Simulation summary

Within SevenNet-l3i5 (machine-learned potential), MnCr5 in Cmmm (remark: without LO-TO splitting) is found to have a highest-frequency Γ mode without LO–TO splitting of 324 cm^-1.
Within DFT (PBEsol), SrGeF in R-3m, no. 166 (remark: without LO-TO splitting) is found to have a highest-frequency Γ mode without LO–TO splitting of 273 cm^-1.